Simulation summary

Al2Ge2O7 [C2/c, monoclinic] by r²SCAN => thermal expansion at 300 K (a) 3.4 ppm/K, thermal expansion at 300 K (b) 3.1 ppm/K, thermal expansion at 300 K (c) 2.5 ppm/K
La2O2(CN2) [P-3m1, trigonal], electrons in the conduction band by r²SCAN + spin-orbit coupling => Seebeck coefficient at 300 K (doping 1e+18 per cm³) -645 μV/K, Seebeck coefficient at 300 K (doping 1e+19 per cm³) -447 μV/K, Seebeck coefficient at 300 K (doping 1e+20 per cm³) -252 μV/K, Seebeck coefficient at 300 K (doping 1e+21 per cm³) -80 μV/K
La4N2Te2S [C2/m, monoclinic] by r²SCAN+rVV10 => volume 26 Å³/atom
Sc3O3(PO4) [R3m] by r²SCAN (remark: has imaginary modes) => highest phonon frequency 1131 cm-1, highest longitudinal phonon frequency at gamma 1131 cm-1
Rb4MgCdPb2 [C2/m], at 300 K by r²SCAN => frequency below which heat is carried in 100 nm grains (50%) 23 cm-1, frequency below which heat is carried in 100 nm grains (90%) 54 cm-1
Ag4CdGe2S7 [Cc, monoclinic], p-type transport by r²SCAN + spin-orbit coupling (remark: The undoped crystal's own electrons and holes change the coefficient by 10 μV/K or more up to 10¹⁸ per cm³ at 900 K, and the second set's often at heavier doping and lower temperature too. Those values hang on the gap, and on giving electrons and holes the same relaxation time. r2SCAN usually makes a gap too narrow. HSE06 gives these bands a gap of 1.85 eV) => Seebeck coefficient at 900 K (doping 1e+18 per cm³) 583 μV/K, Seebeck coefficient at 900 K (doping 1e+19 per cm³) 525 μV/K, Seebeck coefficient at 900 K (doping 1e+20 per cm³) 329 μV/K, Seebeck coefficient at 900 K (doping 1e+21 per cm³) 138 μV/K
Ba2CoF6 [Cmce] by r²SCAN+U => rms displacement along one axis at 0 K (Ba) 0.037 Å, rms displacement along one axis at 0 K (Co) 0.043 Å, rms displacement along one axis at 0 K (F) 0.067 Å
Cu2MnAlTe4 [I-42m], at 300 K by r²SCAN+rVV10 => frequency below which heat is carried (50%) 28 cm-1, frequency below which heat is carried (90%) 70 cm-1